Within r2SCAN+rVV10 with HSE06 band edges, Fm-3m TiN(100) on P42/mnm ZnSb2O6(100) (remark: this method failed a lab check: a barrier's change between two metals on one substrate) is found to have an electron barrier of -0.369 eV and a hole barrier of 3.18 eV.
Within r2SCAN+rVV10 with HSE06 band edges, IrO2(110) on MgI2(0001) (remark: this method failed a lab check: a barrier's change between two metals on one substrate) is found to have an electron barrier of 2.46 eV and a hole barrier of 1.67 eV.
Within r2SCAN+rVV10 with HSE06 band edges, BaMoO3(100) on MgO(100) (remark: this method failed a lab check: a barrier's change between two metals on one substrate) is found to have an electron barrier of 3.33 eV and a hole barrier of 3.37 eV.
Within r2SCAN+rVV10 with HSE06 band edges, monolayer PtTe2 on Cr(110) (remark: the sheet didn't stay whole; this method failed a lab check: a barrier's change between two contacts, against spectra) is found to have an electron barrier of 1.04 eV and a hole barrier of -0.391 eV.
Within r2SCAN with HSE06 band edges, the V5Si3/Si(110) metal-semiconductor junction is found to have an electron barrier of 0.538 eV and a hole barrier of 0.581 eV.
Within r2SCAN with HSE06 band edges, the In/AlSb(001) metal-semiconductor junction (remark: this method failed a lab check: a barrier's change between two contacts on one III–V crystal; this method failed a lab check: a barrier's change between two nitrides or other such compounds on Si or Ge) is found to have an electron barrier of 1.14 eV and a hole barrier of 0.432 eV.
P42/mnm IrO2(100) on Fm-3m Li2Te(111), fit 3 was studied in r2SCAN+rVV10 with HSE06 band edges (remark: this method failed a lab check: a barrier's change between two metals on one substrate), where its electron barrier equals 2.18 eV and its hole barrier equals 0.742 eV.
Ta2GaC(0001) on CaZnF4(101) was studied in r2SCAN+rVV10 with HSE06 band edges (remark: this method failed a lab check: a barrier's change between two metals on one substrate), where its electron barrier equals 1.59 eV and its hole barrier equals 6.23 eV.
Within r2SCAN+rVV10 with HSE06 band edges, Pm-3m TiIr3(100) on Imma Zn2SnO4(001) [spinel (100)] (remark: this method failed a lab check: a barrier's change between two metals on one substrate) is found to have an electron barrier of 0.0221 eV and a hole barrier of 2.79 eV.
Re on InGaAs2(001) was studied in r2SCAN with HSE06 band edges (remark: this method failed a lab check: a barrier's change between two contacts on one III–V crystal; this method failed a lab check: a barrier's change between two nitrides or other such compounds on Si or Ge), where its electron barrier equals 0.128 eV and its hole barrier equals 0.391 eV.
Within r2SCAN+rVV10 with HSE06 band edges, FePt(001) on MgH2(110), fit 3 (remark: this method failed a lab check: a barrier's change between two metals on one substrate) is found to have an electron barrier of 2.27 eV and a hole barrier of 2.61 eV.
Within r2SCAN+rVV10 with HSE06 band edges, Ga(111) on B6As(01-12) (remark: this method failed a lab check: a barrier's change between two metals on one substrate) is found to have an electron barrier of 1.72 eV and a hole barrier of 1.67 eV.
Within r2SCAN+rVV10 with HSE06 band edges, P-3m1 PdTe2(0001) on P4mm PbTiO3(100) (remark: this method failed a lab check: a barrier's change between two metals on one substrate) is found to have an electron barrier of 1.58 eV and a hole barrier of 1.27 eV.
TbMg(110) on CdF2(110) was studied in r2SCAN+rVV10 with HSE06 band edges (remark: this method failed a lab check: a barrier's change between two metals on one substrate; 4f levels left out), where its electron barrier equals -0.0734 eV and its hole barrier equals 5.30 eV.
Within r2SCAN+rVV10 with HSE06 band edges, Pd4Se(001) on Y2Si2O7(110) (remark: this method failed a lab check: a barrier's change between two metals on one substrate) is found to have an electron barrier of 3.06 eV and a hole barrier of 3.56 eV.
Within r2SCAN+rVV10 with HSE06 band edges, Pt(110) on BaCl2(001) (remark: this method failed a lab check: a barrier's change between two metals on one substrate) is found to have an electron barrier of 2.80 eV and a hole barrier of 3.45 eV.
Within r2SCAN+rVV10 with HSE06 band edges, monolayer SnSe on RuO2(110) (remark: the sheet didn't stay whole; this method failed a lab check: a barrier's change between two contacts, against spectra) is found to have an electron barrier of 1.17 eV and a hole barrier of 0.374 eV.
NiSb(10-11) on ZnSe(100) was studied in r2SCAN+rVV10 with HSE06 band edges (remark: this method failed a lab check: a barrier's change between two metals on one substrate), where its electron barrier equals 1.25 eV and its hole barrier equals 1.09 eV.
Within r2SCAN with HSE06 band edges, the ZrN/Ge(111) metal-semiconductor junction (remark: this method failed a lab check: a barrier's change between two nitrides or other such compounds on Si or Ge) is found to have an electron barrier of 0.282 eV and a hole barrier of 0.371 eV.
Within r2SCAN+rVV10 with HSE06 band edges, Fd-3m PrMg2(100) on P-4m2 Ga2AsP(001) [zincblende (100)] (remark: this method failed a lab check: a barrier's change between two metals on one substrate; 4f levels left out) is found to have an electron barrier of 0.864 eV and a hole barrier of 0.896 eV.
LaPb3(100) on MgO(100) was studied in r2SCAN+rVV10 with HSE06 band edges (remark: this method failed a lab check: a barrier's change between two metals on one substrate), where its electron barrier equals 2.84 eV and its hole barrier equals 3.85 eV.
Within r2SCAN+rVV10 with HSE06 band edges, HoTl(100) on NaCl(100) (remark: this method failed a lab check: a barrier's change between two metals on one substrate; 4f levels left out) is found to have an electron barrier of 0.979 eV and a hole barrier of 5.71 eV.
TaAs(001) on hexagonal GaN(11-20) was studied in r2SCAN+rVV10 with HSE06 band edges (remark: this method failed a lab check: a barrier's change between two metals on one substrate), where its electron barrier equals 0.770 eV and its hole barrier equals 2.43 eV.
Within r2SCAN+rVV10 with HSE06 band edges, Pt(001) in contact with Y2Si2O7(110) (thortveitite structure) is found to have an electron barrier of 3.21 eV.